First-principles data

PET-OMat-S (machine-learned potential) run on tetragonal CoCrTi2 (P4/mmm, tetragonal), Ti(Co)[0], 32-atom supercell, elemental reference states finished: E_f = 1.51 eV